formula & theory & remark & reaction energy (each species adsorbed separately) [eV] \\
\hline
the reaction cyclo[C(CCH)CHCH(O)CHCH]* + O* → cyclo[C(CC)CHCH(O)CHCH]* + OH* on Ru(10-11) & r²SCAN+rVV10//rev-vdW-DF2 & not checked against measurements & 0.44 \\
reaction between adsorbed cyclopentadienyl and an adsorbed oxygen atom on molybdenum (321) giving cyclo[CCHCHCHCH] and OH (both adsorbed) & rev-vdW-DF2 & not checked against measurements & 0.50 \\